Simulation summary

Compound	Space group	System	Method	Remark	Result
clean GaN(10-10)	-	reaction H2O → OH* + H* (dissociative adsorption), lateral cell area of 0.99 nm²	r2SCAN+rVV10	-	zero-point correction to ΔE_rxn, from the separated reactants to the product 0.10 eV
m-ZrO2	-	Nb_Zr–F_O complex, charge +1, spin 1/2, on the O site with 3 Zr at a mean 2.09 Å, about C1 symmetry, nucleus: Zr with 7 O at 2.05 to 2.31 Å, 3.5 Å from the atom with the most spin	PBEsol on HSE06 geometries	-	spin density integrated over the atom's Voronoi cell 0.008 electrons
Sb monomer on Ni(100)	-	-	RPBE	-	d_min(adatom–Ni) at the lowest-energy adsorption site 2.55 Å; adatom height at the lowest-energy site, relative to the outermost atom of the clean surface 1.83 Å; net atomic charge from Bader analysis at the most stable site 0.16 e; adatom local spin magnetic moment, magnitude, by Hirshfeld analysis at the energetically most favorable site 0.04 μ_B
bare Ru(0001)	-	band of the symmetric C-H stretch of CH2 bonded to C and three Ru (one mode per cell) at the reacting site before the step ZnEt* → Zn* + Et* (earlier: ZnEt2 dissociates at its bond to Et), 1.0 nm² cell	PBEsol	not checked against measurements	infrared band strength per cell for out-of-plane polarisation 1.5 km/mol
HfZrO4	Cmmm, no. 65	W_i defect	DD-RSH-CAM	a lower state may be missing; spin-orbit coupling matters here, and is left out; less sure for a partly filled d or f shell; the carriers may be the host's own; a charge may not be stable; this method missed its lab check	E_c − ε(2-/4-) 0.71 eV
monoclinic HfO2	P2_1/c, no. 14	Sr_Hf–Sn_Hf complex, charge -1, spin 1/2, about C1 symmetry, nucleus: Hf with 7 O at 1.98 to 2.33 Å, 2.19 Å from the atom with the most spin	HSE06	this charge is never the stable one	spin density integrated over the atom's Voronoi cell -0.015 electrons; s-projected spin magnetization within the atom's PAW sphere -0.001 electrons; spin-up minus spin-down p occupation in the atom's PAW sphere -0.001 electrons; d-orbital spin population in the atom's PAW sphere -0.014 electrons
TiAl3	I4/mmm, no. 139	niobium diffusing by the vacancy mechanism, Nb substituting for Al together with an Al vacancy as the initial state, whose lowest-energy solute-vacancy complex places Nb on an Ti site	r2SCAN	not checked against measurements; activation energies built on it missed their lab check	migration barrier within the (001) plane 1.62 eV; upper limit on the migration energy for diffusion in all three dimensions 2.25 eV; highest transition-state energy among the impurity hops, referenced to the ground-state impurity–vacancy complex 1.62 eV
bare wurtzite ZnO(10-10)	-	ordered monolayer of the thiol C6H5F9S (R-SH → RS* + H*, R = 1H,1H,2H,2H-perfluorohexyl, H* on a surface anion), 1.99 molecules/nm², 1 per cell	rev-vdW-DF2	not checked against measurements	reaction energy per molecule relative to the uncoated surface and gas-phase molecules (negative = favorable) -2.47 eV; ΔE_rxn per unit area (vs uncoated surface + gas, negative if exothermic) -4.9 eV/nm²
β-Si3N4	-	P_Si–Ge_Si complex, M_tot = 0 μ_B at q = -1, M_tot = 1 μ_B at q = -2, metastable state at q = -2	HISS	it has rearranged away from the named sites; one charge is never the lowest (negative U); from an extrapolated curve; such values missed their lab check	ΔE_rel at q = -2, initial geometry q = -1 1.33 eV; Huang–Rhys factor for lattice relaxation after the charge-state change -1 → -2, evaluated in charge state -2 29
α-Al2O3	-	V_Al–C_Al complex, charge +3, C3 symmetry, local vibrational mode: the highest of 2, 2-fold degenerate	RPBE at r2SCAN's lattice	its lab check passed, but had no case like this; the ground state's spin is unsure	harmonic wavenumber ν̃ 1455 cm^-1
TiSi	Pnma, no. 62	P_i defect, ground-state site, P source gas: P2	PBEsol on rescaled r2SCAN geometries	not checked against measurements	heat of solution without zero-point correction 1.53 eV; dissolution energy with r2SCAN zero-point correction 1.57 eV
MoO2Cl2* dissociation to MoO2Cl* + Cl* on B/Mo(321) with 16.2 B atoms/nm²	-	lateral cell area: 1.11 nm²	rev-vdW-DF2	this method missed its lab check on clean surfaces' barriers; it may split as it lands; the barrier may be far too high, as the path may not begin at the reactant's lowest pose; the search may have missed a lower arrangement of the layer	activation barrier relative to the adsorbed reactant 0.66 eV
cubic Y2O3	-	Si_Y defect, Y site type: 6 × O at mean 2.28 Å, spin polarization 1 μB at q = 0 and 0 μB at q = -1, metastable minimum used for q = -1	DD-r2SCAN + one-dimensional multiphonon theory with HSE06 coupling	one charge is never the lowest (negative U); a lower electronic state was found; such values missed their lab check badly, and real capture can be far faster	direct nonradiative multiphonon electron capture cross section at T = 300 K, initial charge state 0 1.3e-14 cm²
Si	Fd-3m, no. 227	cleavage along a (111) plane doped with As at Si sites, As coverage 3.9 atoms nm⁻² or 1 per 2 primitive 1×1 cells, no net cell charge, cleavage through a 2.36 Å interlayer gap	r2SCAN+rVV10 on r2SCAN geometries	not checked against measurements; may depend on the slab's thickness; less certain, as the guest may lift the face's reconstruction	E_seg per As atom (bulk → relaxed cleavage surface, negative values weaken cohesion) -1.80 eV; relative change in relaxed cleavage energy compared with the pristine crystal -34.0 %; energy per unit cross-sectional area to cleave into two relaxed surfaces 2.18 J m-2
Ni2Si	Pnma, no. 62	chromium interstitial migration, lattice parameters b < a < c	r2SCAN	-	net atomic charge of Cr from Bader analysis, lowest-energy state 0.85 e; μ(Cr) in the lowest-energy state 2.90 μ_B; ΔV_rel (ground state) 22.2 Å^3; shortest Cr-Si distance in the lowest-energy state 2.46 Å; shortest Cr-Ni distance in the lowest-energy state 2.59 Å
gas-phase dissociation BMe2(CH2SiMe3) → BMe2 + CH2SiMe3	-	-	B2GP-PLYP-D3(BJ)//ωB97X-D3(BJ)	not checked against measurements	energy required to break the bond at T = 0 K 4.43 eV
α-cristobalite SiO2(101) with 4.9 single silanols per nm²	-	etch step (*O)3Si(OH) + HF(g) + NH3(g) → (*O)2SiF(OH) + *OH + NH3(g) (HF breaking the Si-O back bond, with NH3 as the proton's relay), 1.63 nm² cell	RPBE//r2SCAN+rVV10	r2SCAN+rVV10 missed its lab check on barriers; a barrierless path may exist; a higher saddle may lie on the way; the product is barely a minimum; the saddle covers only a later part of the step; the saddle covers only part of the step	reverse barrier from the adsorbed products 0.01 eV
one adsorbed iridium atom at a step with a triangular microfacet (B type) on the (0001) surface of zirconium	-	-	transition-state theory on PBEsol	the same calculation in r2SCAN+rVV10 missed its lab check on barriers	k_terrace per path for hopping (T = 25 °C) 850000 s⁻¹; k_terrace per path for hopping (T = 100 °C) 1.7e+07 s⁻¹; k_terrace per path for hopping (T = 250 °C) 5.4e+08 s⁻¹; k_terrace per path for hopping (T = 400 °C) 3.7e+09 s⁻¹
hydroxylated β-Ga2O3(010) (5.8 terminal OH/nm², 5.8 bridging OH/nm²)	-	N atom (in H3N2; bonded to 2 H and N; accepting an H bond from O, donating an H bond to O) of the adsorbed product of the step OH* + N2H4 → NHNH2* + H2O, at a coverage of 0.73/nm²	r2SCAN ΔSCF on r2SCAN+rVV10 geometries	its lab check passed, but had no case like this; the product may have lower forms	N 1s core ionization energy (relative to the vacuum level of the surface with no adsorbate, calibrated using one experimental peak) 404.70 eV
α-SnO	P4/nmm	vanadium (V, which isn't a vacancy) on Sn's site	DD-RSH-CAM	-	d_min(V–O), q = +1 1.93 Å; off-center distance of the V dopant, charge state +1 0.46 Å
amorphous In-Ga-Zn oxide (In:Ga:Zn = 2:1:3)	-	O atom (of a hydroxyl; neighbours Zn at 2.06 Å (which has 4 O), In at 2.08 Å (5 O), Zn at 2.14 Å (5 O); H at 1.037 Å; 1.04 Å from the defect) at interstitial H (charge +1; as a hydroxyl; nearest metals In at 2.4 Å, Zn at 2.4 Å, Zn at 2.5 Å, Zn at 2.6 Å and Zn at 2.7 Å)	HSE06 on r2SCAN geometries	such values missed their lab check; a learned potential made the glass	C_Q(¹⁷O) 3.73 MHz; electric field gradient asymmetry parameter 0.39
dissociation of adsorbed NbF5 into NbF4* and F* on Si-terminated NbSi2(10-12) bearing 6.5 CH3 per nm²	-	lateral cell area: 1.53 nm²	r2SCAN+rVV10//rev-vdW-DF2	the same calculation in rev-vdW-DF2 missed its lab check on clean surfaces' barriers; the surface itself rearranges; the layer rearranges into a higher form than its reference, and a lower one may exist; may include a further rebuilding of the surface; only an estimate, as no saddle converged	saddle-point energy with respect to the gaseous reactant 0.39 eV
atomic hydrogen adsorbed on the Ir(111) surface at a cyclopentadienyl precoverage of 1.9 nm⁻²	-	lateral cell area: 1.61 nm²	optB88-vdW//rev-vdW-DF2	the same calculation in rev-vdW-DF2 missed its lab check on clean surfaces; the layer has a lower arrangement that the search missed	ΔE_f (vs. H2(g)) -0.49 eV
amorphous Ga-Zn oxide (Ga:Zn = 1:2)	-	O atom (bonded to 1 Ga and 2 Zn; 3.10 Å from the defect) at an O vacancy holding two H (charge 0; as two H on metals; the missing O was bonded to 1 Ga and 3 Zn; nearest metals Ga at 1.7 Å, Zn at 2.2 Å, Zn at 2.4 Å, Zn at 2.5 Å and Zn at 3.3 Å)	HSE06 on r2SCAN geometries	such values missed their lab check; a learned potential made the glass; includes a lasting rearrangement of the glass	C_Q(¹⁷O) 4.62 MHz